Calculated properties

| compound | symmetry | theory | remark | bulk modulus B0 [GPa] |
|---|---|---|---|---|
| Ag2InF5 | Immm | PET-MAD-S 1.6 (machine-learned potential) | doubtful: the cell is unstable against strain in DFT | 60 |
| In3AlSbAs3 | Amm2 | PET-OMat-S (machine-learned potential) | - | 49 |
| palladium aluminum antimonide (PdAlSb) | F-43m | SevenNet-l3i5 (machine-learned potential) | - | 91 |
| GaAl2Ge | R3m | PET-OMat-S (machine-learned potential) | - | 58 |
| Y2NiZn intermetallic | P4/mmm | hybrid DFT (HSE06) | - | 70 |
| gadolinium copper oxide (GdCuO2) | P63/mmc | hybrid DFT (HSE06) | - | 120 |
| Zn5Se2Te3 | I-4m2 | DFT-PBEsol | - | 55 |
| NbNi2Si2 | P4/mbm | PET-OMat-S (machine-learned potential) | - | 185 |
| ZnCdPb2P3As | P1 | MACE-MPA-0 (machine-learned potential) | - | 53 |
| cobalt aluminum silicide (Co4AlSi3) | Im-3m | hybrid DFT (HSE06) | - | 232 |
| HfTaTi2N2 | Pm | DFT-PBEsol | - | 224 |
| CaPd2Sn intermetallic | P4/mmm | DFT-PBEsol | - | 99 |
| Pd7Co | Fm-3m | DFT-PBEsol | - | 204 |
| TaPd | P4/mmm | PET-OMat-S (machine-learned potential) | - | 202 |
| CsRbCa2AsSb | P4mm | DFT (LDA) | - | 22 |
| Ag2Bi2O2SSe | P4mm | rVV10 | - | 76 |
| rubidium potassium silver selenide (RbKAg2Se2) | P4mm | vdW-DF-C09 | - | 35 |
| ScNiCuAl | F-43m | hybrid DFT (HSE06) | - | 122 |
| Ge3Se4O2 | P1 | DFT-PBEsol | - | 28 |
| CsScS2 | R-3m | DFT-PBEsol | - | 51 |
| Ge4SeTe3 | Cmmm | DFT-PBEsol | - | 58 |
| yttrium scandium nitride (Y5ScN4) | C2/m | DFT-PBEsol | - | 105 |
| niobium tungsten silicide (NbWSi) | Fmmm | PET-OMat-S (machine-learned potential) | - | 233 |
| magnesium mercury zinc sulfide (Mg2Hg2ZnS5) | R3m | PET-MAD-S 1.6 (machine-learned potential) | - | 59 |